| Formula | Symmetry | Method | Energy of formation [eV/atom] |
|---|---|---|---|
| monoclinic TaFeTe<sub>4</sub> | #10 | rev-vdW-DF2 | -0.14 |